Computed values

The reaction O-H* + Ru(tmm)(CO)3 → O-Ru(CO)3(tmm·H)* (Ru(tmm)(CO)3 = tricarbonyl(trimethylenemethane)ruthenium) at a full inhibitor layer of 1,3-diisopropylimidazol-2-ylidene (bound by IiPr + H* → C9H17N2*; 0.7 per nm²) on amorphous SiO2 with 4.1 OH per 100 Å² of surface (lateral cell area: 1.45 nm²) was studied in ωB97M-V//r²SCAN+rVV10 (remark: not checked against measurements; one patch of a glass that a learned potential made; the slab has a lower form), where its transition-state energy relative to the separated reactants equals 0.53 eV, its reaction barrier from the adsorbed state equals 1.25 eV, its change in transition-state energy on inhibition, inhibited minus uninhibited, most favourable site on each surface equals 0.40 eV and its final-state energy with products adsorbed, relative to reactants at infinite separation equals -0.91 eV. Within r²SCAN+rVV10, the reaction O-H* + Hf(NMe2)4 → O-Hf(NMe2)3* + HNMe2 (Hf(NMe2)4 = tetrakis(dimethylamido)hafnium) at a full inhibitor layer of 3-hexyne (bound by hexyne + H* → C6H11*; 2.8 per nm²), less one molecule per cell, on w-CoO(0001) with a bridging OH density of 5.7 × 10¹⁴ cm⁻² (Co native oxide model) (lateral cell area: 1.40 nm²) (remark: not checked against measurements; the top may be a constrained point on the way into the layer) is found to have a transition-state energy relative to the separated reactants of -0.44 eV.